{"formula": "TiAs", "sg": "P63/mmc", "case": "+3% shear strain between [1-100] and [11-20]", "xc": "DFT (PBEsol)", "computed electronic band gap [eV]": 0.0}
{"formula": "CaF2-type NiSi2", "case": "[001], [110] shear strain component = +0.75%", "xc": "SevenNet-l3i5 (machine-learned potential)", "remark": "without LO-TO splitting", "top zone-centre optical mode [1/cm]": 275}
{"formula": "double perovskite LiBa2ReO6", "xc": "HSE06@PBE", "computed electronic band gap [eV]": 3.6}
{"formula": "AuAgSn", "sg": "R3m", "xc": "LDA (VWN)", "computed electronic band gap [eV]": 0.0}
{"formula": "BiI3", "case": "2D sheet", "xc": "DFT (PBE)", "IP [eV]": 6.6}
{"formula": "Pt3Cd3Sn2", "sg": "Pm", "xc": "MACE-MPA-0 (machine-learned potential)", "remark": "doubtful: it relaxed to a cell whose proportions differ from the given one's by over 8%", "volume per atom [A^3/atom]": 21}
{"formula": "Ge2Si5C5", "sg": "Cm", "case": "at 12 GPa", "xc": "r2SCAN meta-GGA", "remark": "doubtful: the cells may differ in a second way, such as a distortion that only some of them made, so their differences needn't come from the stated change", "density of states N(E) averaged over approximately E_F ± 0.4 eV [states/eV per atom]": 0.236}
{"formula": "TiSiC2", "sg": "P63mc", "case": "uniaxial [1-100] strain of -4.5%, laterally clamped", "xc": "PW91", "m_e* [m0]": 0.37}